Computed values

Crystal & Symmetry & Method & Volume [Å³ per atom] \\
\hline
SrPoF$_{4}$ & I4/mcm & r²SCAN & 17.2 \\